Computed values

With DFT (PBEsol), we obtain for a neutral missing Ga atom (site 4 of 5) in monoclinic ordered In0.375Ga0.625N in Pm (32-atom cell, μ_i = μ_i(pure element)) a formation energy E_f of 7.45 eV. With DFT (PBEsol), we obtain for tetragonal Sr2HfCoO6 in I4/mmm a cell parameter a of 5.512 Å and a c of 7.793 Å. With DFT (PBEsol), we obtain for a (11-20) film of LaTaSi3 (about 9 Å thick (on the ordered crystal's own axes), with Sn for the outermost Si) a work function of 4.21 eV. With HLE16, we obtain for the (11-20) surface plane of trigonal ordered Rb0.5K1.5NaAs in P3m1 (13.3 Å thick film) a computed min. direct gap of 0.577 eV. With DFT (r2SCAN), we obtain for a neutral B interstitial defect in tetragonal MgTi2Rh3 in P4/mmm (supercell size: 24 atoms) a largest displacement of a host atom of 0.530 Å. With DFT (LDA), we obtain for a neutral Mg-on-Au antisite in Mg2AuGaSe4 in I-42m (32-atom cell, from the pure elements) (remark: doubtful: it includes the strain energy of another functional's geometry) a formation energy E_f of -1.62 eV. With DFT (r2SCAN), we obtain for Zr6IrCu5 in Cmmm a formation energy per atom of -0.28 eV/atom. Calculations on P substituting for O (site 6 of 8) in Al2TaNbO8 in Cm (4.17% P) with DFT (r2SCAN) yield a cell parameter a of 12.15 Å, a b of 3.766 Å, a c of 6.582 Å, an average distance from the impurity site to the 2 nearest atoms of 2.341 Å and a change in cell volume per atom of 1.936 %. With hybrid DFT (HSE06), we obtain for cubic Y2MnSe4 in Fd-3m a computed largest spacing between adjacent energy levels near the Fermi level of 1.618 eV, a computed electronic gap between occupied and empty levels of 1.618 eV and a maximum local spin moment of 4.576 μB. Calculations on the (001) surface of Mn4CuS8 in F-43m (9.2 Å film) with HSEsol (remark: not the ground state) yield a maximum local spin moment of 3.775 μB. Calculations on substitutional N on the O site in tetragonal Fr2NiO2 in I4/mmm (substituted fraction x = 1/10) with DFT (r2SCAN) yield a cell parameter a of 4.496 Å, a c of 13.89 Å, a mean separation between the doped site and its nearest neighbour (NN) of 1.630 Å and a change in cell volume per atom of 0.464 %. With BEEF-vdW, we obtain for substitutional Sr on the Mg site in cubic trimagnesium dinitride (Mg3N2) in Ia-3 (substituted fraction x = 1/24) (remark: doubtful: it includes the strain energy of another functional's geometry) an energy of substitution of 1.66 eV. With hybrid DFT (HSE06), we obtain for the (1 0 0) surface plane of orthorhombic La3Ni2Ge2 in Immm (8.5 Å thick film) a density of states within about 0.2 eV of the Fermi energy of 0.593 states/eV per atom. Calculations on a neutral O vacancy (4-fold site) in CdVO3 in Pnma (40-atom cell) with r2SCAN+D3(BJ) yield a total spin moment per cell of 8 μB and a maximum local spin moment of 0.780 μB. Calculations on orthorhombic scandium monogermanide (ScGe) in Pnma with SCAN yield a density of states within about 0.4 eV of the Fermi energy of 0.462 states/eV per atom. Calculations on tetragonal Ti5Co4Cu in P4/mmm with DFT (PBEsol) yield an elastic stiffness coefficient c13 of 146.6 GPa, an elastic stiffness coefficient c33 of 162.4 GPa, an elastic stiffness coefficient c44 of 61.71 GPa, a maximum local spin moment of 0.725 μB, a Voigt-Reuss-Hill Poisson ratio ν_VRH of 0.384 and an aggregate compressional wave velocity V_P of 5.608 km s⁻¹. With HISS, we obtain for the (10-11) surface plane of rhombohedral Fe3AlGe in R-3m (16.8 Å thick film) a density of states within about 0.2 eV of the Fermi energy of 0.260 states/eV per atom, a near-E_F spin polarization of 14.15 % and a maximum local spin moment of 2.913 μB. With rev-vdW-DF2, we obtain for substitutional Sb on the Sn site (site 1 of 3) in monoclinic Sn5Te6 in C2/m (substituted fraction x = 1/15) an energy of substitution of 0.25 eV. Calculations on hexagonal Ga2AlSb3 in P6_3mc with DFT (r2SCAN) yield a cell volume per atom of 29.0 Å^3/atom. Calculations on a neutral missing S atom in cubic CrNi3S4 in P-43m (supercell size: 32 atoms) with DFT (r2SCAN) yield an average outward displacement of the defect's nearest neighbors of 0.214 Å and a largest displacement of a host atom of 0.337 Å. Calculations on the (0 1 0) surface plane of orthorhombic ordered Hg0.4Zn0.6S0.4Te0.6 in Imm2 (8.5 Å thick film) with DFT (PBEsol) yield an electron affinity χ of 4.22 eV. Calculations on the (0 1 0) surface plane of monoclinic Sr2ZnPBi in P2_1/m (8.9 Å thick film) with r2SCAN+SOC yield an electron affinity χ of 3.00 eV. With MGGAC, we obtain for a sheet of CaMgP2Se6 in R3 (2 layers) an electron affinity χ of 3.88 eV. Calculations on substitutional Al on the Ga site in tetragonal Ta2MoGa in P4/mmm (substituted fraction x = 1/8) with WC yield a density of states within about 0.4 eV of the Fermi energy of 0.604 states/eV per atom. With vdW-DF3-opt2, we obtain for rhombohedral Cu4BiP10 in R3m a density of states within about 0.4 eV of the Fermi energy of 0.155 states/eV per atom. With DFT (LDA), we obtain for the (1 1 0) surface plane of cubic NbNiSn in F-43m (12.6 Å thick film) a computed band gap E_g of 0.00 eV. With DFT (LDA), we obtain for substitutional K on the Cs site (8-fold site) in tetragonal Cs3MnH5 in I4/mcm (substituted fraction x = 1/12) (remark: doubtful: it includes the strain energy of another functional's geometry) an energy of substitution of 0.22 eV. With hybrid DFT (HSE06), we obtain for a two-dimensional crystal of rhombohedral ScAlCl6 in R3 (2-layer stack) an ionization potential of 8.95 eV. With DFT (r2SCAN), we obtain for a neutral missing Ni atom (site 1 of 2) in orthorhombic CoNi3Si8 in Fmmm (supercell size: 24 atoms) a density of states within about 0.4 eV of the Fermi energy of 0.232 states/eV per atom. Calculations on the (110) surface of IrCoPtAl in P4mm (7.8 Å film) with DFT (PBEsol) yield a computed band gap E_g of 0.00 eV. Calculations on dhcp FeH in P63/mmc with MACE-MPA-0 (machine-learned potential) yield a cell volume per atom of 6.6 Å^3/atom. With DFT (PBEsol), we obtain for tetragonal Cs2MgBr4 in I4/mmm an elastic stiffness coefficient c44 of 3.87 GPa, a maximum zone-centre phonon frequency ω_max of the modelled cell of 226.3 cm^-1, a Voigt-Reuss-Hill Poisson ratio ν_VRH of 0.309, an aggregate compressional wave velocity V_P of 2.601 km s⁻¹, a transverse sound velocity v_t of the polycrystalline aggregate of 1.366 km s⁻¹ and a Θ_D (elastic) of 138.1 K.